Calculated properties

Within r2SCAN+rVV10, WCl<sub>5</sub> adsorbate on a substrate-free WS<sub>2</sub> monolayer (molecularly adsorbed at 0.72 per nm²) is found to have a minimum nonbonded Cl(ads)···S(surf) distance of 3.53 Å and a maximum adsorption-induced W–Cl bond length change of 0.004 Å.